First-principles data

Formula; Space group; Case; Theory; Remark; Result
diamond cubic Si; No. 227; V_Si-Ge_Si associate, charge-state-specific ground-state geometry; DD-r2SCAN; the spin is unsure; "algebraically smallest eigenvalue of Pij, the elastic dipole tensor, in the -1 charge state with EF at the valence-band edge (positive if the crystal expands) -22.4 eV; intermediate principal component of the defect elastic dipole in charge state -1, Fermi energy at the valence-band maximum, positive for a defect that expands the host -8.2 eV; highest elastic dipole principal value for the defect with charge -1, Fermi level at the top of the valence band (expansion positive) -1.5 eV"
Au_4/β-Mo2N(001) (bare surface); -; most stable isomer not lying flat on the surface; PBEsol; -; "shortest Au-Au bond length in the cluster 2.58 angstrom; closest contact with a surface Mo atom 2.65 angstrom; Q_Bader of the cluster -1.32 e; net Hirshfeld spin moment of the cluster 0.0 μB; binding energy of the cluster to the surface, relative to the free cluster in the same frozen geometry (positive if bound) 6.95 eV"
BH2N(C(CH3)(NCH3))(CH3) adsorbed on Co(0001); -; -; rev-vdW-DF2; -; "ΔZPE of adsorption 0.01 eV; net adsorbate charge (Bader partitioning of the electron density) -0.38 e; Δφ on adsorption at 0.85 nm² per adsorbate -1.88 eV; wavenumber of the stiffest harmonic adsorbate mode 3085 1/cm"
HfZrO4; Pc; Si on Hf's site, polar orthorhombic phase, Hf and Zr in alternate (001) planes, charge 0, C1 symmetry, local vibrational mode: the 3rd highest of 3, mostly of atoms other than the defect's Si; PBEsol at r2SCAN's lattice; "its lab check passed, but had no case like this; the structure may be metastable in r2SCAN"; harmonic vibrational wavenumber 818 1/cm
TiSi2; No. 70; randomly distributed N interstitials, N_defects/N_sites = 11.9/100; PBEsol; a cell changed shape, which a film might not allow; "mass density 4.08 g/cm³; ΔV/V0 vs. the defect-free crystal with equal site count (uncertainty ≥ 0.5 percentage points) 7.4 %"
gas-phase reaction HF → F + H; -; -; PBE0-D3(BJ); not checked against measurements; "ΔHr(T = 298 K) 550.3 kJ/mol; reaction entropy at 298 K and 1 bar 100 J/(mol K)"
gas-phase electron–CH2OH collision process yielding the HOCH⁺ fragment ion, a neutral H atom and 2 free electrons; -; parent molecule: hydroxymethyl radical; ωB97M-V//ωB97X-D3(BJ); not checked against measurements; thermochemical threshold at 0 K 12.30 eV
gas-phase dissociative electron attachment e⁻ + AsH2(vinyl) → AsH(vinyl)⁻ + H; -; -; PBE0-D3(BJ)//ωB97X-D3(BJ); not checked against measurements; thermochemical threshold at 0 K 1.62 eV
CCHCHCHC adsorbed on the Pt (111) facet; -; -; rev-vdW-DF2; -; "d(C_ads–Pt_surf), shortest 1.99 angstrom; length of the longest C-C bond within the adsorbed species 1.41 angstrom; adsorbate C–H bond length 1.09 angstrom"
N on O's site in amorphous In-Ga-Zn oxide (In:Ga:Zn = 2:3:1); -; mean over sites, Fermi level at the conduction band minimum, against ½N2 and ½O2; HISS; "a learned potential made the glass; not checked against measurements, and a related check on crystals missed"; "E_f (q = +1) 6.28 eV; E_f (q = -1) 3.36 eV"
fluorine abstraction from adsorbed Al(N(CH3)2)3F by the aluminum-terminated (110) face of gamma-TiAl to leave Al(N(CH3)2)3 and F on the surface; -; -; harmonic transition-state theory on rev-vdW-DF2; this method missed its lab check on barriers; "base-10 logarithm of the forward reaction rate constant in s⁻¹ at 200 °C 7.1; base-10 logarithm of the forward reaction rate constant in s⁻¹ at 300 °C 8.3; base-10 logarithm of the forward reaction rate constant in s⁻¹ at 400 °C 9.1; log10 kb (s⁻¹ per site, unit coverages) at 300 °C 8.6"
gas-phase ion-pair formation e⁻ + SnH3(tBu) → SnH2(tBu)⁺ + H⁻ + e⁻; -; -; B2GP-PLYP-D3(BJ)//ωB97X-D3(BJ); not checked against measurements; thermochemical threshold at 0 K 9.42 eV
(110)-oriented germanium in which every top surface atom carries one H atom; -; etch step (*Ge)(*GeH)2GeF + HF(g) + NH3(g) → (*Ge)(*GeH)GeF2 + *GeH2 + NH3(g) (HF breaking the Ge-Ge chain bond, with NH3 as the proton's relay), cell area 1.36 nm²; rev-vdW-DF2//r2SCAN+rVV10; not checked against measurements; "co-adsorption energy of the two reactant molecules (negative if bound) -0.96 eV; reaction energy from separated reactants to separated products 0.53 eV; reaction energy from separated reactants to adsorbed products 0.30 eV; E_des of the gaseous product 0.23 eV"
amorphous InGaZnO4 of low density (4.75 g/cm³); -; Ga atom (bonded to 4 O at 1.82 to 1.89 Å) (the higher in coupling of 2 such), defect-free, quenched sample 5; r2SCAN with semicore states; "such values missed their lab check; a learned potential made the glass"; quadrupole interaction constant C_Q of the ⁷¹Ga nucleus 24.3 MHz
amorphous Si3N4 with F and NH surface densities of 4.3 and 4.3 nm⁻², respectively; -; reaction F* + BuSH → SBu* + HF (BuSH = butanethiol), 1.16 nm² supercell, gas pressure 10 Pa; transition-state theory on HSE06-D3(BJ)//r2SCAN+rVV10; "r2SCAN+rVV10 missed its lab check on sticking probabilities; its edge-sharing tetrahedra may be unusually reactive; one patch of a glass that a learned potential made; the slab has a lower form"; "activation energy of the reaction from the adsorbed state, from the local Arrhenius slope at 250 °C 1.86 eV; log10(k/s⁻¹) from the adsorbed state at 250 °C -6.7; log10(k_rev/s⁻¹) at 250 °C 2.9; log10 of the reaction probability per surface collision at 250 °C -16.8"
O-terminated TiN(111) with 1 ML O on the sites of the next N layer and H on 1/3 of the O atoms; -; reaction O-H* + RuCpEt(CO)2 → O-Ru(C5H5)(CO)2* + C2H6 (RuCpEt(CO)2 = dicarbonyl(cyclopentadienyl)(ethyl)ruthenium), 0.93 nm² supercell, gas pressure 10 Pa; transition-state theory on rev-vdW-DF2//r2SCAN+rVV10; "this method missed its lab check on sticking probabilities; a structure isn't fully relaxed; with estimated vibrations"; "log10 of the net rate per site in s⁻¹ at 150 °C, ignoring competing reactions -24.0; log10 of the net rate per site in s⁻¹ at 250 °C, ignoring competing reactions -19.9; log10 of the net rate per site in s⁻¹ at 350 °C, ignoring competing reactions -17.1; log10 of the net rate per site in s⁻¹ at 450 °C, ignoring competing reactions -15.1"
TaN; No. 187; freestanding [0001]-oriented nanowire, 0.87 nm in diameter,, 16 atoms per unit cell, composition Ta8N8; RPBE on rescaled r2SCAN geometries; -; "largest atomic moment, m_max 0.38 μB; lowest site magnetic moment (largest moment taken as positive) -0.30 μB; net magnetic moment per 16-atom cell (sum of atomic moments) 0.25 μB"
SiMe3(NHSiMe3) adsorbed on AlN(0001), with NH2 on three in four of the top Al atoms and NH3 on the rest; -; not dissociated, surface concentration 1.00E14 cm-2; ωB97M-V//r2SCAN+rVV10; "not checked against measurements; the slab has an unscreened polarization field"; adsorption energy, negative when adsorption is favourable -0.67 eV
amorphous Si2N2O with 1.7 NH2, 3.4 OH and 3.4 NH per nm²; -; reaction O-H* + SiHCl3 → O-SiHCl2* + HCl, 1.18 nm² cell, gas at 10 Pa; transition-state theory on rev-vdW-DF2//r2SCAN+rVV10; "this method missed its lab check on sticking probabilities; includes a surface proton's move; its edge-sharing tetrahedra may be unusually reactive; one patch of a glass that a learned potential made; the adsorbed by-product has given its proton to another atom; the slab has a lower form"; "log10 of the net rate per site in s⁻¹ at 150 °C, ignoring competing reactions 0.6; log10 of the net rate per site in s⁻¹ at 250 °C, ignoring competing reactions 0.1; log10 of the net rate per site in s⁻¹ at 350 °C, ignoring competing reactions -0.1; log10 of the net rate per site in s⁻¹ at 450 °C, ignoring competing reactions -0.3"
[WO2(C2H4NO2)(OH)(H2O)] dissolved in water; -; "octahedral, singlet, ligand bound by 1 O on N and 1 carbonyl O, protonated at amide N; ligand, in any protonation state: acetohydroxamate"; ωB97M-V/SMD//B3LYP-D4 with 12 explicit outer waters; -; sum of IAO charges on the outer-shell water molecules 0.12 e
RuAl (CsCl structure) Σ3 (112)[1-10] STGB containing Cl substituted for Al; -; 2.29 solute atoms/nm²; PBEsol + Landauer transport; "the same calculation in r2SCAN missed its lab check on pure metals' clean boundaries; may not be converged"; "increase in resistance-area product over the clean boundary 0.317 fΩ m²; ASR (area-specific resistance) 0.939 fΩ m²; mean reflection coefficient for electrons 56.2 %; area-normalized Landauer conductance 0.5986 ×10¹⁵ S/m²"
amorphous SiO2 with 4.1 OH per nm²; -; "bis(ethylcyclopentadienyl)ruthenium adsorbed on a full inhibitor layer of (diethylamino)trimethylsilane (bound by SiMe3(NEt2) + H* → SiC3H9* + C4H11N; 2.8 per nm²), 1.45 nm² cell, gas at 10 Pa"; transition-state theory on HSE06-D3(BJ)//r2SCAN+rVV10; "not checked against measurements; one patch of a glass that a learned potential made; the slab has a lower form; with estimated vibrations"; log10 θeq of the intact molecule at 250 °C, neglecting reactions -9.0
Ru_i in amorphous GeSe2; -; total charge +2, EF halfway between the band edges, sample mean over cells with the metal at each cell's lowest-energy site; DD-PBE0 on r2SCAN geometries; "not checked against measurements; a learned potential made the glass; the guest binds to a flaw of the glass in some cells"; solution energy (atomic Ru reference) -5.08 eV
the gas-phase dissociation PO(OMe)2 → P(OMe)2 + O; -; -; PBE0-D3(BJ)//ωB97X-D3(BJ); not checked against measurements; 0 K bond dissociation energy 5.33 eV